crystal	case	theory	remark	smallest bonded Ir–Ir distance [angstrom]	length of the longest iridium–iridium bond [angstrom]	surface–adsorbate Ir–C bond length [angstrom]	surface–adsorbate Ir–Mo bond length [angstrom]
adsorbate-free Ir(111)	surface Ir atom (bonded to 9 Ir, and to C and Mo of the adsorbate; 0.2 Å above the adsorbate-free surface's top heavy atom) beside reacted Mo(CO)6 (split into C4MoO4 (on Ir) and 2 × CO (on Ir)), surface coverage 0.98 nm⁻²	r2SCAN+rVV10	other products may be lower	2.69	2.82	2.07	2.71